First-principles data

Formula & Symmetry & Functional & Remark & Energy of formation [eV/atom] \\
\hline
Au$_{2}$GaPb$_{2}$ & Cmc2$_{1}$ & rev-vdW-DF2 & doubtful: it includes the strain energy of another functional's geometry & 0.0 \\